## O_i near the a-Al₂O₃/a-SiO₂ interface, amorphous SiO₂ layer, 5.5 Å away from interface 1, bonded to 2 silicon atom(s) when the charge is +1 and 2 when it is -2
HISS results
remark: one site in one model; includes a wider rearrangement of the stack; the defect moves or rebonds away from this site; not converged with the cell's size; its depth differs with its charge; the same calculation in HSE06 missed its lab check
trap energy ET − EV for the 0/-2 transition, with respect to the a-Al₂O₃ valence band: 2.31 eV